Calculated properties

Si₂₁.₃Zn₁₃.₄Sr₄.₇O₆₀.₆ glass | r2SCAN with HSE06's shift (remark: a learned potential made the glass) | theoretical Tauc gap 4.49 eV | refractive index at a wavelength of 633 nm 1.628
Hf₂₄.₆La₅.₈Sr₅.₈O₆₃.₈ glass | r2SCAN+rVV10 (remark: a learned potential made the glass) | density ρ 7.901 g/cm3 | modulus of elasticity 113 GPa | average cation CN 6.36 | avg. bond length 2.250 angstrom | energy of formation -3.69 eV atom⁻¹
amorphous Ge28Ga23Se35Te14 | r2SCAN+rVV10 (remark: a learned potential made the glass) | density ρ 4.985 g/cm3 | modulus of elasticity 36.3 GPa | mean coordination number ⟨r⟩ 3.26 | avg. bond length 2.531 angstrom | energy of formation -0.262 eV atom⁻¹
antimony-tellurium-selenium glass (24 at.% Sb, 19 at.% Te and 57 at.% Se) | a learned potential | density ρ 5.215 g/cm3 | total atom concentration 31.89 atoms/nm³
Hf₁₈Al₁₂Si₅.₃O₆₄.₇ glass | r²SCAN (remark: a learned potential made the glass) | dielectric constant κ (static) 12.5
germanium-silicon-tellurium glass (17 at.% Ge, 44 at.% Si and 39 at.% Te) | r2SCAN with HSE06's shift (remark: a learned potential made the glass) | refractive index at a wavelength of 1550 nm 3.796
Sn₂₁.₄Ga₇.₅Al₆.₈O₆₄.₃ glass | r2SCAN+rVV10 (remark: a learned potential made the glass) | density ρ 5.886 g/cm3 | modulus of elasticity 135 GPa | average cation CN 5.42 | avg. bond length 1.999 angstrom | energy of formation -2.04 eV atom⁻¹
amorphous Zr47Al31Hf11Y11 oxide | r²SCAN (remark: a learned potential made the glass) | dielectric constant κ (static) 16.8
amorphous Sn61Zn24Si15 oxide | r2SCAN+rVV10 (remark: a learned potential made the glass) | density ρ 5.715 g/cm3 | modulus of elasticity 111 GPa | average cation CN 5.25 | avg. bond length 2.002 angstrom | energy of formation -1.90 eV atom⁻¹
germanium-tellurium-selenium glass (39 at.% Ge, 21 at.% Te and 40 at.% Se) | r2SCAN+rVV10 (remark: a learned potential made the glass) | density ρ 4.763 g/cm3 | modulus of elasticity 20.7 GPa | mean coordination number ⟨r⟩ 2.77 | avg. bond length 2.483 angstrom | energy of formation -0.100 eV atom⁻¹
amorphous Ge15Sb7S61.6Se16.4 | a learned potential | density ρ 2.933 g/cm3 | total atom concentration 33.90 atoms/nm³ | average coordination 2.396
silicon-selenium glass (46 at.% Si and 54 at.% Se) | r2SCAN+rVV10 (remark: a learned potential made the glass) | density ρ 3.222 g/cm3 | modulus of elasticity 28.1 GPa | mean coordination number ⟨r⟩ 2.92 | avg. bond length 2.316 angstrom | energy of formation -0.272 eV atom⁻¹
amorphous Fe52Co24Zr19B5 | r²SCAN (remark: a learned potential made the glass) | density ρ 7.565 g/cm3 | mean coordination number ⟨r⟩ 12.2 | avg. bond length 2.662 angstrom | energy of formation 0.00783 eV atom⁻¹
arsenic-tellurium-selenium glass (31 at.% As, 5 at.% Te and 64 at.% Se) | r²SCAN (remark: a learned potential made the glass) | dielectric constant κ (static) 11.6
Si₂₆.₁Al₆.₄Mg₅.₆B₄.₇O₂₂.₃N₃₄.₉ glass | r2SCAN with HSE06's shift (remark: a learned potential made the glass) | theoretical Tauc gap 4.96 eV | refractive index at a wavelength of 633 nm 1.831
arsenic-antimony-selenium glass (25 at.% As, 38 at.% Sb and 37 at.% Se) | r²SCAN (remark: a learned potential made the glass) | dielectric constant κ (static) 24.3